Simulation summary

Crystal & Symmetry & Theory & Remark & Result \\
\hline
Ag2LiBr3 & Cc & HSE06 & - & computed electronic band gap 3.2 eV \\
Sn2Al3MnSc3 & P-62m & r²SCAN & - & principal component of the electric field gradient at the scandium site 0.59 ×10²¹ V/m²; scandium electric field gradient (EFG) asymmetry parameter 0.62; magnitude of C_Q(Sc) 3.13 MHz; frequency of the uppermost Sc NQR line 0.643 MHz; principal component of the electric field gradient at the manganese site -0.49 ×10²¹ V/m²; manganese electric field gradient (EFG) asymmetry parameter 0.00 \\
Cu6SrSb2 & P4/mmm & r²SCAN & - & shear modulus G 20.9 GPa; Young's modulus E 57.0 GPa; Poisson ratio (ν) 0.36; ρ_calc 7.23 g/cm^3; hydrostatic bulk modulus 68.0 GPa; universal anisotropy index (5G_V/G_R + K_V/K_R − 6) 6.0 \\
Pt2CuCa7O12 & C2 & r2SCAN shifted to the HSE06 gap & - & real part of the refractive index for E ∥ b at 589 nm 2.05; 589 nm refractive index for polarization 34° off the c-axis 2.06; refractive index at 589 nm in a direction 35° from the a axis 2.14 \\
RhNiTa6 & Pm-3 & r²SCAN & - & reflectance at 450 nm 68 %; reflectance at 550 nm 64 %; reflectance at 633 nm 66 %; reflectance at 650 nm 66 % \\
C18H12N2O4 & P-1 & r2SCAN+rVV10 & - & distance to the convex hull 294 meV/atom; energy of cohesion 5.34 eV per atom; ρ_calc 1.47 g/cm^3 \\
Ta2CAs & P63/mmc & r²SCAN & - & colour parameter L* 78; CIE 1976 a* coordinate 0.00; b* (CIELAB color) 6; CIELAB chroma 6 \\
CuSr2P2 & C2/m & r²SCAN & - & stiffness matrix element C46 -1.2 GPa \\
AlBiSeCl4 & I-4 & r2SCAN+rVV10 & - & bandgap pressure coefficient α_P 9.7 meV/GPa; computed bandgap volume deformation potential α_V -0.17 eV; computed a_V (lowest direct gap) 0.24 eV; hydrostatic bulk modulus 18.0 GPa \\
PbLiBrCl2 & Cmcm & r2SCAN+rVV10 & - & 6s orbital population per Pb atom (occupied states) 2.0; band center ε_6s − E_VBM of occupied Pb states -5.86 eV; 6p orbital population per Pb atom (occupied states) 1.3; 4p orbital population per Br atom (occupied states) 5.6; band center ε_4p − E_VBM of occupied Br states -1.13 eV; 3p orbital population per Cl atom (occupied states) 5.5 \\
Al3Ni4Zr & R-3m & r²SCAN & - & cell volume per atom 13 Å3/atom \\
Ta2WSe6 & C2/m & r2SCAN+rVV10 & - & resistivity × MFP, worst axis 155 ×10⁻¹⁶ Ω m² \\
MgRaS2 & Pmmn & r2SCAN+rVV10 & - & conduction-band density-of-states effective mass 0.50 m0; effective density of states at the conduction band edge at 300 K 8.9e+18 cm⁻³; ΔE to next CB 0.64 eV; effective mass of holes 0.92 m0; density of states effective mass of holes 1.3 m0; N_v at 300 K 3.6e+19 cm⁻³ \\
MgPt2 & I41/amd & r²SCAN & - & bare plasma frequency ω_pl 4.41 eV; √⟨v_F²⟩ 5.62 ×10⁵ m/s; resistivity–mean free path product (ρλ) 15.4 ×10⁻¹⁶ Ω m²; lowest Drude plasma frequency 3.62 eV; Drude plasma energy (maximum over directions) 4.75 eV; figure of merit ρλ along the optimal transport axis 13.3 ×10⁻¹⁶ Ω m² \\
ZnNi16Y2 & R3m & r²SCAN & - & magnetic polarization J 0.36 T; spin polarization P at the Fermi energy -70 % \\
InPt2MgBa & I-4m2 & r²SCAN & - & unscreened Drude plasma energy 4.70 eV; smallest principal Drude plasma energy ħω_p 4.62 eV; energy of the lowest plasmon mode 10.99 eV; localised surface plasmon Q factor (−ε_1/ε_2) for 633 nm light 0.44; solar absorptance α_s (opaque) 40 %; visible transmittance T_vis at a film thickness of 10 nm 43 % \\
C13H10ClNO & P-1 & r2SCAN+rVV10 & - & cell volume per atom 10 Å3/atom \\
Zn4Cu8La & I4/mmm & r²SCAN & - & resistivity × MFP, worst axis 14.3 ×10⁻¹⁶ Ω m² \\
MoNbTa2B4 & Amm2 & r²SCAN & metallic, and in good metals electrons carry most of the heat & electronic thermal conductivity LσT at 300 K (Wiedemann–Franz) 51 W/m·K; bulk modulus divided by modulus of rigidity 1.37; longitudinal elastic wave velocity (v_l) 7.26 km s⁻¹; shear sound velocity 4.42 km s⁻¹; Debye-averaged speed of sound 4.88 km s⁻¹; T_D 653 K; κ_L,min 1.8 W/m·K \\
SnTlBrF2 & P21/m & r2SCAN+rVV10 & - & cell volume per atom 24 Å3/atom \\
Ru2Cu3LiO6 & C2/m & r²SCAN & - & conduction-band density-of-states effective mass 13 m0; effective density of states at the conduction band edge at 300 K 1.2e+21 cm⁻³; energy of the next same-spin conduction band above the lowest conduction band 0.00 eV; effective mass of holes 5.2 m0; density of states effective mass of holes 12 m0; N_v at 300 K 1.1e+21 cm⁻³ \\
Rb2Na3InI6 & C2/m & r2SCAN+rVV10 & - & average Bader volume of Rb 29.3 Å3; average Bader volume of Na 10.6 Å3; average Bader volume of In 34.0 Å3; average Bader volume of I 57.2 Å3 \\
Sr2Rh3Sb2 & C2/m & r²SCAN & - & real part of the dielectric constant at a wavelength of 633 nm 1.2; imaginary part of the dielectric function at 633 nm 13 \\
C30H36B2O4 & P-1 & r2SCAN+rVV10 & - & avg. Bader charge (C) 0.01 e; avg. Bader charge (H) 0.02 e; avg. Bader charge (B) 2.25 e; avg. Bader charge (O) -1.37 e \\
K3NaTe2 & Ibam & r2SCAN+rVV10 & - & computed smallest same-k valence-to-conduction gap with SOC 2.27 eV \\
NpSnBr6 & P-31c & r2SCAN+U & - & closest Np–Br contact distance 2.78 Å; closest Sn–Br contact distance 2.97 Å \\
K4InBr4Cl & I4/m & r2SCAN+rVV10 & - & average Bader volume of K 21.8 Å3; average Bader volume of In 32.3 Å3; average Bader volume of Br 45.9 Å3; average Bader volume of Cl 38.6 Å3 \\
MnMo4SiB2 & I4/mcm & r²SCAN & - & 4d orbital population per Mo atom (occupied states) 5.3; band center ε_4d − E_F of occupied Mo states -3.16 eV; 3d orbital population per Mn atom (occupied states) 5.7; band center ε_3d − E_F of occupied Mn states -2.76 eV; 3p orbital population per Si atom (occupied states) 2.8; band center ε_3p − E_F of occupied Si states -4.26 eV \\
Cr2Ca3O8 & C2 & r2SCAN+U & - & N_v at 300 K 4.9e+20 cm⁻³; splitting between the top valence band and the next same-spin band 0.10 eV; absolute energy difference between the majority- and minority-spin VBMs 2.12 eV \\
ZrVP2O8 & C2/m & r2SCAN+U & - & conduction-band density-of-states effective mass 3.8 m0; effective density of states at the conduction band edge at 300 K 1.9e+20 cm⁻³; energy of the next same-spin conduction band above the lowest conduction band 0.29 eV; effective mass of holes 41 m0; density of states effective mass of holes 21 m0; N_v at 300 K 2.4e+21 cm⁻³ \\
BaCuMnSe3 & P21/m & r²SCAN & - & ρ_calc 5.64 g/cm^3 \\
AuSr2Sb2 & C2/m & r2SCAN+rVV10 & - & closest Au–Sb contact distance 2.69 Å; closest Sr–Sb contact distance 3.30 Å \\